First-principles data

O vacancy in amorphous HfO₂ stack with TiN(001) electrodes and 5.2 extra O per nm², 4.2 Å from the electrode's outer plane at interface 1, in the amorphous HfO2, at a site bonded to 4 Hf, 8.6×10¹³ per cm²; DFT (r2SCAN) (remark: one site in one model; includes a wider rearrangement of the stack; not checked against measurements); defect formation energy for electrons exchanged with the electrode Fermi level, with respect to O₂ molecules 3.60 eV; ΔE_scav for this O taking an inner N site of the electrode, with the N displaced towards or into the interface, negative if favorable 4.09 eV; interface segregation energy of O from this site, nearer interface (negative if favourable) 1.77 eV